Calculations on cubic Cu<sub>3</sub>Ti (space group #225) with r²SCAN yield an electronic DOS in a window of about ±0.2 eV centered on the Fermi energy of 0.700 states/eV per atom and a mean Fermi speed of 3.492 10⁵ m/s. With HSE, we obtain for NaNbTe2 (space group P-6m2, No. 187) a calculated min. direct gap of 1.153 eV. With rVV10, we obtain for trigonal ordered Ti<sub>0.5</sub>Zr<sub>0.5</sub>S<sub>0.5</sub>Se<sub>1.5</sub> (space group #156) a stiffness matrix element C33 of 41.07 GPa, a stiffness matrix element C44 of 3.08 GPa and a Poisson's ratio from the Hill-averaged bulk and shear moduli of 0.344. Calculations on monoclinic AgCsF<sub>5</sub> (space group #12) with r²SCAN yield a V/N of 18 Å3/atom.